{"formula": "MnCu2", "sg": "No. 11", "xc": "DFT-PBEsol", "density [g/cm^3]": 8.560, "average distance from each atom to its closest neighbor [Å]": 2.485, "length of lattice vector a [Å]": 3.730, "cell parameter along the b axis [Å]": 3.541, "cell parameter along the c axis [Å]": 5.662, "β (conventional cell) [deg]": 109.2}
{"formula": "Pt8Ge", "sg": "No. 139", "xc": "DFT-r2SCAN", "density [g/cm^3]": 19.77, "average distance from each atom to its closest neighbor [Å]": 2.727, "length of lattice vector a [Å]": 8.299, "cell parameter along the c axis [Å]": 3.983, "Pt-site bond length averaged over the 12 nearest neighbours [Å]": 2.787}